Simulation summary

When In3IrO6 (No. 148) is calculated with r2SCAN, the formation enthalpy is -1.6 eV per atom.

We ran SOGGA11 on TaTiCo3Cu (No. 160) and found that its formation enthalpy is -0.1 eV per atom.

When TmNiGe (No. 194) is calculated with PBEsol, the formation enthalpy is -0.7 eV per atom.

We ran optB88-vdW on NbV2Si6 (No. 21) (remark: doubtful: it includes the strain energy of another functional's geometry) and found that its formation enthalpy is -0.3 eV per atom.

When Ba3RuS6 (No. 167) is calculated with r2SCAN, the formation enthalpy is -1.4 eV per atom.

When Cs4Au2SbP (No. 38) is calculated with PET-OMat-S (machine-learned potential), the formation enthalpy is -0.5 eV per atom.

We ran r2SCAN+D3(BJ) on Sc5PTe4 (No. 71) and found that its formation enthalpy is -1.4 eV per atom.

We ran MACE-MPA-0 (machine-learned potential) on Pb2Cd2SSe3 (No. 8) and found that its formation enthalpy is -0.5 eV per atom.